First-principles data

Calculations on the etch step (*Si)2Ge(OH)2 + H2O(g) + H2O(g) → (*Si)Ge(OH)3 + *SiH + H2O(g) (H2O breaking the Ge-Si back bond, with a second H2O as the proton's relay; once the site has reacted with 1 H2O) on hydrogen-passivated Si$_{0.5}$Ge$_{0.5}$(100)-2×1 surface with a single H bonded to every dimer atom (Ge site with initial bond lengths Ge-O 1.79, 1.81 Å and Ge-Si 2.40, 2.41 Å, breaking the 2.40 Å bond, 1.22 nm² cell) with r2SCAN+rVV10 (remark: one random arrangement of the alloy) yield a newly formed Ge–O bond distance in the product state of 1.79 Å and a newly formed Si–H bond distance in the product state of 1.49 Å. With r2SCAN+rVV10, we obtain for the etch step (*Ge)(*GeH)2GeH + H2O(g) + H2O(g) → (*GeH)2GeH(OH) + *GeH + H2O(g) (H2O breaking the Ge-Ge back bond, with a second H2O as the proton's relay) on H/Ge(110) at a coverage of one H on every top-layer Ge atom (simulation box with 1.36 nm² in-plane area) a newly formed Ge–O bond distance in the product state of 1.81 Å and a newly formed Ge–H bond distance in the product state of 1.54 Å. Calculations on the etch step (*N)2(*NH)GeF + H2O(g) → (*N)2GeF(OH)···*NH2 (H2O adding across the Ge-N back bond (to *NH); Ge in place of the reacting Si atom) on (0001) surface of β-Si$_3$N$_4$ terminated by NH$_2$ (6.0 nm⁻²) and NH (6.0 nm⁻²) (simulation box with 1.50 nm² in-plane area) with r2SCAN+rVV10 yield a newly formed Ge–O bond distance in the product state of 1.84 Å and a newly formed N–H bond distance in the product state of 1.03 Å.